| Compound | Symmetry | Case | Functional | Result |
|---|---|---|---|---|
| scheelite-type yttrium vanadate | - | O interstitial | r2SCAN meta-GGA | binding energy of one added O atom -1.80 eV; volume that one added O atom takes up 6.4 Å³; change of the cell's net moment with one O atom added 0.00 μB |
| (110) MgZn26O27 surface | F-43m | - | r2SCAN meta-GGA | surface energy 1.16 J/m2 |
| (110) TiTa2B2 surface | P4/mbm | slab: large | r2SCAN meta-GGA | adsorption energy of H by r2SCAN -1.335 eV |
| AgInTeSe | I212121 | neutral Te vacancy | r2SCAN+rVV10 | change of the net moment by a vacancy 0.00 μB |
| hexagonal YGaO3 | P63cm | - | r2SCAN meta-GGA | formation energy -2.99 eV/atom |
| Y24Cu7CrO48 | P-1 | - | r2SCANh | formation energy -3.11 eV/atom |
| Ti5P3 | Pnma | O interstitial | r2SCAN meta-GGA | binding energy of one added O atom 3.29 eV; volume that one added O atom takes up 10.9 Å³; change of the cell's net moment with one O atom added 0.00 μB |
| (010) D0a NbPt3 surface | - | - | r2SCAN meta-GGA | work function 5.05 eV |
| (221) LuRh surface | Pm-3m | - | r2SCAN meta-GGA | work function 3.31 eV |
| W2NCl9 | P21/c | - | r2SCAN+rVV10 | lattice energy 215.2 kJ/mol |
| KTiIO6 | P312 | - | an optimally tuned hybrid (PBE-based, with a spin-orbit correction) | calculated excess of the least direct gap over the band gap, by the optimally tuned hybrid 0.22 eV |
| (310) CaPt4Ga2 surface | P42/mnm | - | GGA-PBEsol | work function 4.32 eV |